Calculated properties

Ti4BN2 (space group Cmcm, orthorhombic), dilute Al solute by r²SCAN (remark: it replaces B) => dissolution energy at saturation 1.28 eV, volume change 10.1 Å³ per solute atom
Mg2SnGeP4 (space group I-4, tetragonal), point defect Li_Mg, site 2c at 0 0.5 0.25, in the growth that favours it most by r²SCAN with HSE06 band edges => energy of formation for net charge +1 with the electron chemical potential at the VBM 2.09 eV, energy of formation for net charge 0 with the electron chemical potential at the VBM 1.75 eV, energy of formation for net charge -1 with the electron chemical potential at the VBM 1.86 eV
ZnGaAlO4 (space group Imma, orthorhombic), point defect V_O, site 8i at 0.23 0.25 0.02 by r²SCAN with HSE06 band edges (remark: further charges may be stable) => luminescence band width at room temperature for capture of a hole by the defect with charge +1 0.67 eV
Hf2(CN2)N2 (space group P-3m1, trigonal), point defect Zr_Hf by r²SCAN with HSE06 band edges (remark: further charges may be stable) => (0/2+) transition level above the valence band 0.03 eV, (0/2+) transition level below the conduction band 3.52 eV
Co2Fe0.5V0.5Al (space group Fm-3m, cubic), random alloy by r²SCAN => V/N 11.5 Å³/atom
Zn2MnTa2O8 (space group C2/c), (110) surface, ending in Zn (out of ZnO) over O, O (out of ZnO) and Mn, from the bulk band edges by HSE => ionization potential (IP) 6.24 eV
La4MgIr (space group F-43m, cubic), neutral point defect V_Mg, Mg-rich by r²SCAN => formation energy 1.44 eV
MgTi2O2(PO4)2 (space group P2_1/c, monoclinic), point defect Mg_i, in the growth that favours it most by r²SCAN with HSE06 band edges (remark: further charges may be stable) => energy of formation for net charge +2 with the electron chemical potential at the VBM -5.90 eV, energy of formation for net charge +1 with the electron chemical potential at the VBM -2.49 eV